Within r2SCAN+rVV10, Hg2BO3 (space group C2, #5) is found to have a crystal density of 8.19 g/cm^3 and a crystal binding energy relative to isolated atoms of 3.94 eV atom⁻¹.